## gaseous Ta(NEt)I3, name: (ethylimido)triiodotantalum
G0W0@ωB97X-D3(BJ)//ωB97X-D3(BJ) results
remark: not checked against measurements
ionisation energy of occupied level 7, counted from the highest, degenerate levels grouped: 12.1 eV
ionisation energy of occupied level 8, counted from the highest, degenerate levels grouped: 13.5 eV
ionisation energy of occupied level 9, counted from the highest, degenerate levels grouped: 14.1 eV
ionisation energy of occupied level 10, counted from the highest, degenerate levels grouped: 15.5 eV
ionisation energy of occupied level 11, counted from the highest, degenerate levels grouped: 16.2 eV
ionisation energy of occupied level 12, counted from the highest, degenerate levels grouped: 19.8 eV